First-principles data

Compound, Case, Theory, Remark, Result
bare Ru(0001), "HfCl4 adsorbed on a full inhibitor layer of CF3COOH (bound by CF3COOH → C2O2F3* + ½ H2; 6.3 per nm²), 1.57 nm² cell", r2SCAN+rVV10, not checked against measurements, molecular ΔE_ads (negative for binding) -0.35 eV
clean (0001)-oriented α-Al2O3 surface, "reacted TiI4 (split into I3Ti (on Al and O) and I (on Al)), adsorption density 0.73 nm⁻²", r2SCAN on r2SCAN+rVV10 geometries, other products may be lower, adsorbate-induced vacuum level shift relative to the adsorbate-free surface 0.55 eV
dissociative electron attachment to gas-phase Al(O2CH)3 forming O2CH⁻ and Al(O2CH)2, -, CCSD(T)//ωB97X-D3(BJ), not checked against measurements, "E_th (thermochemical, 0 K) 2.58 eV"
"H2O on a (2×2)-O overlayer at fcc hollows on Ir(111), θ_O = 1/4 ML", molecularly adsorbed at 0.98 per nm², r2SCAN+rVV10, -, "Q_Bader(adsorbate), net 0.12 e; ΔΦ -0.61 eV"
bare W(110) slab, "MoF6 adsorbed on a full inhibitor layer of acetylacetone (enol) (bound by Hacac → C5H7O2* + ½ H2; 2.7 per nm²), 1.48 nm² supercell, gas pressure 10 Pa", transition-state theory on optB88-vdW//r2SCAN+rVV10, "not checked against measurements; each molecule is taken to wait as the bound ion; it binds more strongly between the inhibitors; the adsorbed precursor is ionized, so this holds only at about one per cell; with estimated vibrations", "log10 of the equilibrium fractional coverage by the intact molecule at 400 °C, ignoring reactions -2.0"
T-phase (P42/nmc) ZrO2 (001) film with 6 layers of metal ions and vacuum on both sides, "indices for (a, b, c) = (3.6, 3.6, 5.2) Å, 3 H2O(ads) per 26 Å² on each side", HSE06 on r2SCAN+rVV10 geometries, "not checked against measurements; the film left that phase as it relaxed, and what it became depends on the search; some molecules are loosely bound and turn easily; sensitive to the arrangement of H; the k-mesh can miss a band edge", higher of the two faces' vacuum levels minus the valence band edge energy 6.33 eV; ionisation energy on the lower-vacuum-level side 6.14 eV; EA (higher-vacuum-level surface) 0.84 eV; depth of the conduction band minimum below the lower of the two surface vacuum levels 0.65 eV; theoretical band gap E_g (counting any surface states) 5.49 eV
"O_i defect in amorphous In-Ga-Zn oxide, cation ratio In:Ga:Zn = 1:3:2", "at a site where it rests at charge 0 as a peroxide ion, with O bonded to Ga at 1.87 Å, Zn at 2.13 Å, In at 2.46 Å, and O bonded to In at 2.18 Å, In at 2.26 Å", HSE06 (relaxed in HSE06), "a learned potential made the glass; not checked against measurements, and a related check on crystals missed; one site in one model", effective correlation energy U_eff -0.72 eV
a Si dangling bond (backed by two Si and one O) near the interface of HfO2/SiO2 on Si(001), "0.5 Å into the Si from interface 4, the lower (001) face of Si against SiO2, total charge 0, reaction: Si• + H2 → Si-H + H", HISS, "one path at one site in one model; the released atom ends up bonded, not free; the same calculation in HSE06 missed its lab check", energy barrier from the initial state to the transition state 1.01 eV
gas-phase dissociation SiEt(OMe)3⁺ → Si(OMe)3 + C2H5⁺, -, ωB97M-V//ωB97X-D3(BJ), not checked against measurements, energy of dissociation at 0 K 3.09 eV
the gas-phase dissociative ionization e⁻ + PtMe2 → PtMe⁺ + CH3 + 2 e⁻, -, PBE0-D3(BJ)//ωB97X-D3(BJ), not checked against measurements; lacks the spin-orbit correction, "E_th (thermochemical, 0 K) 11.78 eV"
"a-InGaZnO4 (low density, 4.75 g/cc)", "O atom (neighbours Ga at 1.86 Å (which has 4 O), In at 2.04 Å (5 O), In at 2.12 Å (4 O); 2.6 Å from the defect) at an O vacancy holding one H (charge 0; as H on metal; the missing O was bonded to 2 In and 1 Ga; nearest metals Ga at 1.7 Å, In at 2.7 Å, Zn at 3.3 Å, Ga at 3.3 Å and In at 3.4 Å)", LAK on r2SCAN geometries, not checked against measurements; a learned potential made the glass, ¹⁷O a_iso -51.7 MHz; principal ¹⁷O HFCC (smallest in magnitude) -41.8 MHz; principal ¹⁷O hyperfine coupling constant of intermediate magnitude -42.3 MHz; ¹⁷O hyperfine coupling A_zz (largest-magnitude principal value) -71.2 MHz
Si(100)-(2×1):Cl with one Cl per dimer atom, "reaction SiH4 → SiH3* + H* (opening one of the surface's Si-Si bonds), 1.18 nm² supercell, gas pressure 10 Pa", transition-state theory on optB88-vdW//r2SCAN+rVV10, "r2SCAN+rVV10 missed its lab check on sticking probabilities; the product can fall back, so it assumes a further step that takes 1 s; with estimated vibrations", "lg(r_net / s⁻¹) per site, competing pathways excluded, T = 150 °C -23.9; lg(r_net / s⁻¹) per site, competing pathways excluded, T = 250 °C -19.0; lg(r_net / s⁻¹) per site, competing pathways excluded, T = 350 °C -16.8; lg(r_net / s⁻¹) per site, competing pathways excluded, T = 450 °C -16.1"